Calculated properties

compound  space group  system  theory  remark  result
α-AlF3(01-12) with one added AlF3 unit  -  reaction Al(NMe2)3* → Al(NMe2)3(g) at the added Al atom (originally bonded to 5 F), 1.92 nm² cell  HSE06-D3(BJ)//r2SCAN+rVV10  not checked against measurements  desorption energy of the etch product 3.85 eV
anatase TiO2 with 1 Mg for Ti and 2 Sb for Ti in 8 formula units  -  lowest arrangement found, stress-free, space group P2  DFT-PBEsol  not checked against measurements  calculated band gap 2.38 eV
Ni5Al3  Cmmm  relaxed using the r2SCAN functional, c the shortest axis and b the longest  PBEsol + Boltzmann transport with a constant mean free path  the same calculation in r2SCAN missed its lab check  ordinary weak-field Hall coefficient at 295 K (negative if electron-like) (field along a) -2.80 ×10⁻¹⁰ m³/C; ordinary weak-field Hall coefficient at 295 K (negative if electron-like) (field along b) -3.55 ×10⁻¹⁰ m³/C; ordinary weak-field Hall coefficient at 295 K (negative if electron-like) (field along c) -2.10 ×10⁻¹⁰ m³/C; ordinary weak-field Hall coefficient at 295 K (negative if electron-like) (averaged over directions) -2.82 ×10⁻¹⁰ m³/C
the gas-phase oxidative addition RhCl(CO) + H2 → RhH2Cl(CO)  -  -  transition-state theory with Eckart tunneling on r2SCAN-D4//ωB97X-D3(BJ)  the same calculation in ωB97M-V missed its lab check on rates; spin-contaminated; needs a change of spin, so may be far slower; may be far slower at low pressure  log10 of the rate constant in cm³ molecule⁻¹ s⁻¹ (100 °C, singlet path, high-pressure limit) -12.3; log10 of the rate constant in cm³ molecule⁻¹ s⁻¹ (200 °C, singlet path, high-pressure limit) -11.5; log10 of the rate constant in cm³ molecule⁻¹ s⁻¹ (300 °C, singlet path, high-pressure limit) -10.9; log10 of the rate constant in cm³ molecule⁻¹ s⁻¹ (400 °C, singlet path, high-pressure limit) -10.6